Simulation summary

Formula & Space group & Case & Theory & Remark & Result \\
\hline
MnS$_{2}$(001) surface & No. 205 & 11.0 Å film & LDA & - & calculated band gap 0.00 eV \\
PbPTe$_{3}$ & - & nanosheet & r²SCAN & - & ionization energy 5.39 eV \\
Al$_{2}$GaAs$_{3}$ & - & film, in (100) orientation,, about 10 Å thick ({110} on the underlying cubic axes), with Sb for the outermost As & PBE & doubtful & calculated smallest direct gap 0.927 eV \\
Hf$_{2}$SiGeO$_{8}$ & No. 65 & - & PBEsol & - & shear modulus (Hill average) 126.0 GPa; Young's modulus (Hill average) 322.4 GPa; highest zone-centre vibration of the computed cell 826.7 cm⁻¹; Poisson's ratio (Hill average) 0.279; longitudinal speed of sound in a polycrystal 7.298 km/s; transverse speed of sound in a polycrystal 4.041 km/s \\
SnHf(11$\bar{2}$0) surface & No. 166 & 8.0 Å film & PBEsol & - & work function 3.74 eV \\
ilmenite-type MgGeO3 & R-3 & (11-20) surface, 7.4 Å film & SevenNet-l3i5 (machine-learned potential) & - & surface energy 1.27 J/m² \\
PtSnS$_{4}$ & No. 12 & nanosheet, 2 layers & LDA & - & ionization energy 6.20 eV \\
SnTiBa$_{2}$O$_{6}$ & No. 25 & - & HSEsol & - & calculated widest gap near the Fermi level 3.244 eV; calculated gap between filled and empty levels 3.244 eV \\